crystal & symmetry & system & method & remark & result \\
\hline
ordered InP$_{0.5}$Sb$_{0.5}$ & R3m, #160 & - & PBEsol & - & DOS at E$_F$ 0.039 states/eV per atom \\
TaNbGe$_2$Si$_2$ & Cm, #8 & - & PBE & - & DOS at E$_F$ 0.296 states/eV per atom \\
Ba$_2$CuTe$_3$ (barium copper telluride) & P$\bar{6}$, #174 & - & PBE+D3(BJ) & - & DOS at E$_F$ 1.347 states/eV per atom \\
Ta$_2$VC$_2$ (tantalum vanadium carbide) & R$\bar{3}$m, #166 & - & PBEsol & - & DOS at E$_F$ 0.336 states/eV per atom \\
Cs$_2$ZrF$_4$Br$_2$ & P4/mmm, #123 & under uniaxial strain of +1% in the [001] direction & SCAN & doubtful & DOS at E$_F$ 0.426 states/eV per atom \\
Mn$_2$PI & P3m1, #156 & - & LDA (VWN) & - & DOS at E$_F$ 0.558 states/eV per atom; mean Fermi velocity ⟨v$_F$⟩ 1.700 10⁵ m/s; largest single-site spin moment (m$_{max}$) 3.440 μB \\
YVSe4 & P-6m2 & on the lattice of BiVSe4 & PBE+D3(BJ) & doubtful & DOS at E$_F$ 0.744 states/eV per atom \\
rocksalt AgF & Fm$\bar{3}$m, #225 & - & PBEsol & - & DOS at E$_F$ 0.294 states/eV per atom; mean Fermi velocity ⟨v$_F$⟩ 1.574 10⁵ m/s \\
Bi$_2$SbS$_3$ & P$\bar{3}$m1, #164 & at p = 1 GPa & LAK & doubtful & DOS at E$_F$ 0.480 states/eV per atom \\
intermetallic KAu$_5$ & P6/mmm, #191 & - & LDA & - & DOS at E$_F$ 0.233 states/eV per atom \\
Ta$_3$Pt$_3$Ge$_2$Si & P$\bar{6}$, #174 & keeping the Ta$_3$Co$_3$Ge$_2$Si lattice & LDA (VWN) & - & DOS at E$_F$ 0.649 states/eV per atom \\
V$_2$O$_2$ClBr & - & two-dimensional structure, +1.6% in-plane biaxial strain & PBE & - & DOS at E$_F$ 0.839 states/eV per atom; electron spin polarization in an energy window around E$_F$ 100 %; largest single-site spin moment (m$_{max}$) 1.859 μB; total energy per atom referenced to zero strain 2.894 meV atom⁻¹; mean in-plane stress (σ$_{xx}$ + σ$_{yy}$)/2 (negative in compression) 1.335 N/m \\
YAl2Si2 & P-3m1 & at 8 GPa & optB88-vdW & - & DOS at E$_F$ 0.316 states/eV per atom \\
TiTa & P3m1 & - & PBE & - & DOS at E$_F$ 1.487 states/eV per atom \\
intermetallic RuNiGa$_2$ & P4/mmm, #123 & applied [100]–[001] shear of +3% & revPBE & - & DOS at E$_F$ 0.361 states/eV per atom; mean Fermi velocity ⟨v$_F$⟩ 5.296 10⁵ m/s; total energy per atom referenced to zero strain 3.293 meV atom⁻¹; shear stress σ$_s$ 2.401 GPa \\
TiBiFe2O6 & R3, no. 146 & - & PBEsol & - & DOS at E$_F$ 1.258 states/eV per atom; electron spin polarization in an energy window around E$_F$ 16.10 %; largest single-site spin moment (m$_{max}$) 3.575 μB \\
Ti3Zn & Pm-3m & - & PBEsol & - & DOS at E$_F$ 0.957 states/eV per atom; mean Fermi velocity ⟨v$_F$⟩ 1.992 10⁵ m/s; isotropic shear modulus μ (Hill approximation) 58.43 GPa; Young's modulus E in the Hill approximation 150.9 GPa; C11 181.8 GPa; C12 89.75 GPa \\
tetragonal BaNi$_2$As$_2$ & - & - & PW91 & - & DOS at E$_F$ 0.738 states/eV per atom \\
VN (vanadium nitride) & P4/nmm, #129 & at p = 8 GPa & vdW-DF-cx & - & DOS at E$_F$ 0.742 states/eV per atom; mean Fermi velocity ⟨v$_F$⟩ 4.655 10⁵ m/s \\
AsNbSe$_4$ & Cmmm, #65 & keeping the SbNbSe$_4$ lattice & RPBE & - & DOS at E$_F$ 0.281 states/eV per atom \\
intermetallic Pd$_5$Co$_3$Ni$_2$ & Cmmm, #65 & - & revPBE & - & DOS at E$_F$ 1.472 states/eV per atom; electron spin polarization in an energy window around E$_F$ -81.12 %; largest single-site spin moment (m$_{max}$) 2.007 μB \\
intermetallic AuAgHg$_2$ & Pmm2, #25 & (001) in-plane biaxial strain of -1.5% & PBEsol & - & DOS at E$_F$ 0.322 states/eV per atom; direction-averaged in-plane stress σ$_{ip}$ (positive for tension) -1.546 GPa \\
TiCoCu2 & P4mm & +1% biaxial strain in the (001) plane & PBE & - & DOS at E$_F$ 0.504 states/eV per atom; mean Fermi velocity ⟨v$_F$⟩ 3.285 10⁵ m/s; total energy per atom referenced to zero strain 1.516 meV atom⁻¹ \\
ordered Ta$_{0.5}$Nb$_{0.5}$P & P$\bar{6}$m2, #187 & at p = 3 GPa & r2SCAN+rVV10 & - & DOS at E$_F$ 0.620 states/eV per atom; mean Fermi velocity ⟨v$_F$⟩ 3.438 10⁵ m/s \\
PdPtGeSi & Pm & at 10 GPa & PBEsol & - & DOS at E$_F$ 0.242 states/eV per atom \\
intermetallic Ni$_2$AgSn & Fm$\bar{3}$m, #225 & (111) in-plane biaxial strain of +1.6% & r²SCAN & - & DOS at E$_F$ 0.545 states/eV per atom; mean Fermi velocity ⟨v$_F$⟩ 6.487 10⁵ m/s; total energy per atom referenced to zero strain 6.104 meV atom⁻¹; direction-averaged in-plane stress σ$_{ip}$ (positive for tension) 4.139 GPa \\
intermetallic CaGa$_2$ & R$\bar{3}$m, #166 & - & r²SCAN & - & DOS at E$_F$ 0.540 states/eV per atom \\
Cs2HgBiF6 & Fm-3m & at 3 GPa & PBE & - & DOS at E$_F$ 0.336 states/eV per atom \\
Gd$_2$Au$_2$GaP (gadolinium gold gallium phosphide) & P$\bar{6}$m2, #187 & at p = 8 GPa & r²SCAN & - & DOS at E$_F$ 0.508 states/eV per atom; electron spin polarization in an energy window around E$_F$ 38.20 %; largest single-site spin moment (m$_{max}$) 7.100 μB \\
PbSiGe2 & P3m1 & +2.4% shear strain between [11-20] and [1-100] & r2SCAN+rVV10 & - & DOS at E$_F$ 0.096 states/eV per atom \\
ordered Sn$_{0.5}$Ge$_{0.5}$ & P6$_3$mc, #186 & at p = 1.5 GPa & r²SCAN & - & DOS at E$_F$ 0.008 states/eV per atom \\
intermetallic TaZn$_2$ & Fd$\bar{3}$m, #227 & - & PBE & - & DOS at E$_F$ 0.389 states/eV per atom \\